Calculated properties

Al2AsBi in P3m1 by PBE+D3(BJ) => V/N 27.3 Å^3/atom
TiWRu2 in P4/mmm by PET-MAD-S 1.6 (machine-learned potential) => V/N 14.6 Å^3/atom
ordered Sn0.5Ge0.25Si0.25 in R3m, ε_[0001] = -1%, uniaxial by DFT-LDA (remark: doubtful) => ⟨vF⟩ 4.570 10⁵ m/s
TiMoTe4 in P21/m by PBE+D3(BJ) => V/N 24.9 Å^3/atom
cubic perovskite CsSrF3 by HSEsol => calculated direct band gap 8.514 eV
GeSe, sheet, biaxially strained in plane by -1.5% by DFT (PBE) (remark: without LO-TO splitting) => highest phonon wavenumber at q = 0 (without LO–TO splitting) 222 1/cm
δ-TaNi3, ε_[001] = +0.5%, uniaxial by DFT (PBE) => maximum first-shell Ta–neighbour separation r_max 2.651 Å, mean ε_trans -0.153 %
ZrTi2N3 in I4/mmm, biaxially strained by +2% in the (001) plane, cell otherwise fixed by DFT (PBEsol) (remark: without LO-TO splitting) => highest phonon wavenumber at q = 0 (without LO–TO splitting) 600 1/cm
MgMnBO4 in Ccc2 by PBE+U => a 8.823 Å, b lattice parameter 14.38 Å, unit cell dimension c 5.383 Å
KFe2As2 in I4/mmm by DFT (PBEsol) => net spin moment 0.28 μB/atom
AuScO2 in R-3m by PW91 => E_form -2.36 eV atom⁻¹
CaSn3O4, sheet, biaxially strained in plane by +1% by r2SCAN meta-GGA (remark: doubtful) => conduction band minimum below the vacuum level 3.10 eV
ScGe2SbSe5 in P3m1 by GLLB-SC => calculated band-gap energy 1.01 eV
BaPb in Cmcm, +1.6% biaxial strain parallel to (001) by MACE-MPA-0 (machine-learned potential) => V/N 43.6 Å^3/atom
PbSi2C3 in P63mc, -1.5% biaxial strain in the (11-20) plane by DFT (PBEsol) => V/N 12.4 Å^3/atom
Cd2MgS2Se in P3m1 by PET-OMAD-S (machine-learned potential) => Hill shear modulus 16.07 GPa, modulus of elasticity (Hill average) 43.93 GPa, C11 81.76 GPa, C12 44.47 GPa, C13 38.81 GPa, C33 87.52 GPa